First-principles data

Crystal	Case	Theory	Remark	Result
the reaction NiI2* → NiI* + I* on Ni-terminated δ-Ni2Si(100) (axes b < a < c)	-	harmonic transition-state theory on r2SCAN+rVV10//rev-vdW-DF2	the same calculation in rev-vdW-DF2 missed its lab check on barriers; no saddle, as the path falls straight to the products	base-10 logarithm of the forward reaction rate constant in s⁻¹ at 200 °C 13.0; base-10 logarithm of the forward reaction rate constant in s⁻¹ at 300 °C 13.1; base-10 logarithm of the forward reaction rate constant in s⁻¹ at 400 °C 13.1; log10 of the site-normalized backward rate constant in s⁻¹ at unit coverages, 300 °C 10.1
Si(100)-(2×1), with one H on each dimer atom	reaction Si-H* + Ir(acac)3 → Si-Ir(acac)2* + Hacac (ligand exchange on a hydrogen-ended surface), 1.18 nm² cell	RPBE//r2SCAN+rVV10	not checked against measurements; crowded by its periodic images	barrier height referenced to the adsorbed state 2.45 eV; ΔE‡_rev (adsorbed products) 0.92 eV; maximum uphill energy along the full pathway through desorption, from any state to any later one 3.04 eV
Be on B's site in free-standing monolayer h-BN	-	r2SCAN+rVV10 + spin-orbit coupling	depends on the cell's size; the conduction band edge is a weakly bound state; such values missed their lab check	donor ionization energy (+1/0) 5.66 eV
ceria (CeO<sub>2</sub>)	Zn<sub>Ce</sub> defect	HSE	r2SCAN misplaces the host's 4f levels; a charge may not be stable; the host's gap may be too narrow	charge-state transition level (+4/+3) referenced to the VBM 1.03 eV; charge-state transition level (+4/+3) under the CBM 2.60 eV; charge-state transition level (+3/+2) referenced to the VBM 1.25 eV; charge-state transition level (+3/+2) under the CBM 2.38 eV; charge-state transition level (+2/+1) referenced to the VBM 1.31 eV; charge-state transition level (+2/+1) under the CBM 2.32 eV
bare W(110)	reaction Hf(NMe2)4 → C8H23HfN4* + H* (by C-H scission; Hf(NMe2)4 = tetrakis(dimethylamido)hafnium) at a full inhibitor layer of trimethylamine (bound by NMe3 → C3H8N* + ½ H2; 3.4 per nm²), 1.48 nm² cell	r2SCAN+rVV10	an unconfirmed saddle; the inhibitors move aside, over an unknown barrier	d<sub>TS</sub>(C–H), reacting atoms 1.62 angstrom; d<sub>TS</sub>(H–W), reacting atoms 2.13 angstrom; d<sub>TS</sub>(C–W), reacting atoms 2.70 angstrom
SiClF<sub>3</sub>_ads → SiF<sub>3</sub>_ads + Cl_ads on silicon-terminated tetragonal MoSi<sub>2</sub>(112)	-	rev-vdW-DF2	not checked against measurements	reaction energy for separately adsorbed reactants and products -1.20 eV
OH(a) → H(a) + O(a) dissociation step on the Si-terminated CoSi<sub>2</sub>(111) facet	-	r2SCAN+rVV10//rev-vdW-DF2	the same calculation in rev-vdW-DF2 missed its lab check	reaction barrier measured from the adsorbed reactant 1.03 eV
clean (110) facet of Mo	reaction Mo(C6H6)2 → C12H11Mo* + H* (by C-H scission) at a full inhibitor layer of acetic acid (bound by AcOH → C2H3O* + O* + ½ H2; 3.9 per nm²), cell footprint 1.54 nm²	r2SCAN+rVV10	not checked against measurements; the top may be a constrained point on the way into the layer	surface reaction barrier starting from the adsorbed state 2.48 eV